Simulation summary

* a-In–Ga–Zn–O with cation ratio In:Ga:Zn = 3:1:1, O atom (of a hydroxyl; neighbours In at 2.10 Å (which has 6 O), In at 2.11 Å (5 O), In at 2.25 Å (6 O); H at 0.991 Å; 0.99 Å from the defect) at interstitial H (charge +1; as a hydroxyl; nearest metals In at 2.3 Å, In at 2.6 Å, In at 2.7 Å, In at 2.9 Å and In at 3.3 Å), broadening of 1 eV, energy axis shifted so the ZnO peak matches experiment: r2SCAN with half a core hole (remark: not checked against measurements; a learned potential made the glass; includes a lasting rearrangement of the glass) O K-edge XANES peak height (absolute cross section, peak 1 of 3) 0.79 Mb, oxygen K-edge photoabsorption cross section at peak 2 of 3 1.15 Mb, O K-edge absorption cross section at the 3rd of 3 peaks 0.91 Mb
* a-In–Ga–Zn–O with cation ratio In:Ga:Zn = 1:4:1, O atom (neighbours Zn at 1.95 Å (which has 5 O), Zn at 1.97 Å (4 O), Zn at 2.09 Å (4 O), In at 2.12 Å (5 O)), non-defective cell, melt-quench realization 4, spectrum broadened by 1 eV, photon energies calibrated using the experimental ZnO peak: LAK with a full core hole on r2SCAN geometries (remark: not checked against measurements; a learned potential made the glass) O K-edge XANES peak height (absolute cross section, peak 1 of 4) 0.95 Mb, oxygen K-edge photoabsorption cross section at peak 2 of 4 0.86 Mb, O K-edge absorption cross section at the 3rd of 4 peaks 0.51 Mb, photoabsorption cross-section σ at O K-edge peak 4 of 4 0.50 Mb
* amorphous In-Ga oxide (In:Ga = 2:1), O atom (neighbours Ga at 1.90 Å (which has 5 O), Ga at 1.99 Å (4 O), In at 2.13 Å (6 O), In at 2.43 Å (6 O); 2.79 Å from the defect) at an O vacancy (charge +2; the missing O was bonded to 1 In and 2 Ga; nearest metals Ga at 2.3 Å, Ga at 2.4 Å, In at 2.4 Å, Ga at 3.1 Å and Ga at 3.1 Å), 1 eV broadening, energy scale calibrated to ZnO's measured peak: r2SCAN with half a core hole (remark: not checked against measurements; a learned potential made the glass; the structure isn't a minimum in HSE06; includes a lasting rearrangement of the glass) O K-edge XANES peak height (absolute cross section, peak 1 of 4) 0.86 Mb, oxygen K-edge photoabsorption cross section at peak 2 of 4 0.93 Mb, O K-edge absorption cross section at the 3rd of 4 peaks 1.05 Mb, photoabsorption cross-section σ at O K-edge peak 4 of 4 0.50 Mb
* amorphous InGaZnO4 of low density (5.53 g/cm³), O atom (neighbours Ga at 1.87 Å (which has 5 O), Ga at 1.90 Å (5 O), Zn at 1.93 Å (4 O)), defect-free, quenched sample 7, 1 eV broadening, energy scale calibrated to ZnO's measured peak: LAK with a full core hole on r2SCAN geometries (remark: not checked against measurements; a learned potential made the glass) O K-edge XANES peak height (absolute cross section, peak 1 of 2) 1.25 Mb, oxygen K-edge photoabsorption cross section at peak 2 of 2 0.74 Mb
* amorphous In-Zn-O with In:Zn = 5:1, O atom (neighbours In at 2.08 Å (which has 6 O), In at 2.17 Å (6 O), In at 2.28 Å (5 O), In at 2.29 Å (6 O)), non-defective cell, melt-quench realization 7, spectrum broadened by 1 eV, photon energies calibrated using the experimental ZnO peak: LAK with a full core hole on r2SCAN geometries (remark: not checked against measurements; a learned potential made the glass) O K-edge XANES peak height (absolute cross section, peak 1 of 2) 1.22 Mb, oxygen K-edge photoabsorption cross section at peak 2 of 2 0.82 Mb
* amorphous In-Zn-O with In:Zn = 2:1, O atom (neighbours Zn at 1.91 Å (which has 4 O), Zn at 1.93 Å (4 O), In at 2.10 Å (6 O)), non-defective cell, melt-quench realization 5, spectrum broadened by 1 eV, photon energies calibrated using the experimental ZnO peak: r2SCAN with a full core hole (remark: not checked against measurements; a learned potential made the glass) O K-edge XANES peak height (absolute cross section, peak 1 of 4) 0.87 Mb, oxygen K-edge photoabsorption cross section at peak 2 of 4 0.76 Mb, O K-edge absorption cross section at the 3rd of 4 peaks 0.57 Mb, photoabsorption cross-section σ at O K-edge peak 4 of 4 0.44 Mb
* a-In–Ga–Zn–O with cation ratio In:Ga:Zn = 5:1:6, O atom (neighbours Zn at 2.00 Å (which has 5 O), In at 2.11 Å (6 O), In at 2.15 Å (5 O), In at 2.28 Å (6 O)), non-defective cell, melt-quench realization 5, spectrum broadened by 1 eV, photon energies calibrated using the experimental ZnO peak: r2SCAN with half a core hole (remark: not checked against measurements; a learned potential made the glass) O K-edge XANES peak height (absolute cross section, peak 1 of 3) 1.14 Mb, oxygen K-edge photoabsorption cross section at peak 2 of 3 0.84 Mb, O K-edge absorption cross section at the 3rd of 3 peaks 0.84 Mb
* amorphous Ga-Zn-O with Ga:Zn = 5:1, O atom (neighbours Ga at 1.87 Å (which has 4 O), Ga at 1.91 Å (4 O), Ga at 1.93 Å (4 O); 1.81 Å from the defect) at an O vacancy (charge +2; the missing O was bonded to 2 Ga and 2 Zn; nearest metals Ga at 2.2 Å, Ga at 2.4 Å, Zn at 2.5 Å, Zn at 2.7 Å and Ga at 3.0 Å), broadening of 1 eV, energy axis shifted so the ZnO peak matches experiment: r2SCAN with a full core hole (remark: not checked against measurements; a learned potential made the glass; includes a lasting rearrangement of the glass) O K-edge XANES peak height (absolute cross section, peak 1 of 2) 1.57 Mb, oxygen K-edge photoabsorption cross section at peak 2 of 2 1.02 Mb
* a-In–Ga–Zn–O with cation ratio In:Ga:Zn = 1:1:4, O atom (neighbours Zn at 1.95 Å (which has 4 O), In at 2.12 Å (4 O), In at 2.15 Å (4 O), Zn at 2.26 Å (4 O); 2.56 Å from the defect) at an O vacancy (charge 0; the missing O was bonded to 1 In, 1 Ga and 2 Zn; nearest metals Ga at 1.6 Å, Zn at 1.7 Å, In at 2.1 Å, Zn at 2.6 Å and Ga at 3.3 Å), broadening of 1 eV, energy axis shifted so the ZnO peak matches experiment: r2SCAN with a full core hole (remark: not checked against measurements; a learned potential made the glass) O K-edge XANES peak height (absolute cross section, peak 1 of 3) 0.92 Mb, oxygen K-edge photoabsorption cross section at peak 2 of 3 1.03 Mb, O K-edge absorption cross section at the 3rd of 3 peaks 0.54 Mb
* amorphous In-Ga-Zn oxide (In:Ga:Zn = 2:3:1), O atom (of a hydroxyl; neighbours Ga at 1.97 Å (which has 5 O), Ga at 1.97 Å (5 O); H at 0.974 Å; 0.97 Å from the defect) at interstitial H (charge +1; as a hydroxyl; nearest metals Ga at 2.4 Å, Ga at 2.5 Å, Ga at 2.9 Å, Ga at 2.9 Å and In at 3.4 Å), 1 eV broadening, energy scale calibrated to ZnO's measured peak: r2SCAN with half a core hole (remark: not checked against measurements; a learned potential made the glass) O K-edge XANES peak height (absolute cross section, peak 1 of 2) 1.04 Mb, oxygen K-edge photoabsorption cross section at peak 2 of 2 1.04 Mb
* a-In–Ga–Zn–O with cation ratio In:Ga:Zn = 1:1:2, O atom (neighbours Zn at 1.83 Å (which has 3 O), Ga at 1.86 Å (4 O), Ga at 1.91 Å (4 O); 3.4 Å from the defect) at an O vacancy (charge +2; the missing O was bonded to 2 In and 2 Zn; nearest metals Zn at 1.8 Å, In at 2.3 Å, In at 2.3 Å, Zn at 2.8 Å and Ga at 3.3 Å), broadening of 1 eV, energy axis shifted so the ZnO peak matches experiment: r2SCAN with a full core hole (remark: not checked against measurements; a learned potential made the glass) O K-edge XANES peak height (absolute cross section, peak 1 of 2) 1.24 Mb, oxygen K-edge photoabsorption cross section at peak 2 of 2 0.99 Mb
* amorphous Ga-Zn oxide (Ga:Zn = 1:1), O atom (neighbours Ga at 1.82 Å (which has 4 O), Zn at 1.89 Å (3 O), Ga at 1.89 Å (4 O); 2.89 Å from the defect) at an O vacancy (charge +2; the missing O was bonded to 2 Ga and 2 Zn; nearest metals Ga at 1.9 Å, Zn at 2.2 Å, Zn at 2.3 Å, Ga at 3.3 Å and Zn at 3.6 Å), 1 eV broadening, energy scale calibrated to ZnO's measured peak: r2SCAN with a full core hole (remark: not checked against measurements; a learned potential made the glass; includes a lasting rearrangement of the glass) O K-edge XANES peak height (absolute cross section, peak 1 of 3) 0.78 Mb, oxygen K-edge photoabsorption cross section at peak 2 of 3 0.99 Mb, O K-edge absorption cross section at the 3rd of 3 peaks 0.99 Mb
* amorphous In-Ga-O with In:Ga = 1:1, O atom (neighbours In at 2.09 Å (which has 5 O), In at 2.13 Å (6 O), Ga at 2.19 Å (5 O), In at 2.23 Å (6 O)), defect-free melt-quenched model 2, after rearrangement to a lower-energy configuration, 1 eV broadening, energies calibrated against the measured peak of ZnO: r2SCAN with half a core hole (remark: not checked against measurements; a learned potential made the glass) O K-edge XANES peak height (absolute cross section, peak 1 of 2) 1.22 Mb, oxygen K-edge photoabsorption cross section at peak 2 of 2 1.07 Mb
* amorphous In-Zn-O with In:Zn = 1:2, O atom (neighbours Zn at 1.92 Å (which has 4 O), Zn at 1.99 Å (4 O), Zn at 2.06 Å (4 O), In at 2.28 Å (6 O)), non-defective cell, melt-quench realization 5, spectrum broadened by 1 eV, photon energies calibrated using the experimental ZnO peak: LAK with a full core hole on r2SCAN geometries (remark: not checked against measurements; a learned potential made the glass) O K-edge XANES peak height (absolute cross section, peak 1 of 3) 1.07 Mb, oxygen K-edge photoabsorption cross section at peak 2 of 3 0.72 Mb, O K-edge absorption cross section at the 3rd of 3 peaks 0.42 Mb
* amorphous In-Ga-O with In:Ga = 3:1, O atom (neighbours Ga at 1.84 Å (which has 4 O), In at 2.09 Å (5 O), In at 2.30 Å (6 O)), non-defective cell, melt-quench realization 8, spectrum broadened by 1 eV, photon energies calibrated using the experimental ZnO peak: LAK with a full core hole on r2SCAN geometries (remark: not checked against measurements; a learned potential made the glass) O K-edge XANES peak height (absolute cross section, peak 1 of 3) 0.83 Mb, oxygen K-edge photoabsorption cross section at peak 2 of 3 0.86 Mb, O K-edge absorption cross section at the 3rd of 3 peaks 0.61 Mb
* amorphous In-Ga-O with In:Ga = 1:5, O atom (neighbours Ga at 1.83 Å (which has 5 O), Ga at 1.92 Å (5 O), In at 2.16 Å (6 O)), non-defective cell, melt-quench realization 4, spectrum broadened by 1 eV, photon energies calibrated using the experimental ZnO peak: LAK with a full core hole on r2SCAN geometries (remark: not checked against measurements; a learned potential made the glass) O K-edge XANES peak height (absolute cross section, peak 1 of 2) 1.28 Mb, oxygen K-edge photoabsorption cross section at peak 2 of 2 0.73 Mb